First-principles data

formula & space group & system & method & calculated band gap in the cell [eV] \\
\hline
In$_{12}$P$_{10}$S$_{3}$ & R3 & light: lamp, lifetime: 1, gap: HSE06, bands: semilocal & HSE06, with r²SCAN's spin-orbit correction & 1.54 \\